DFT results

Calculations on CsCl-type InPd with r2SCAN meta-GGA yield a bulk modulus of 134 GPa. With r²SCAN+U, we obtain for Sn2MnZnO6 [R3] a bulk modulus of 162 GPa.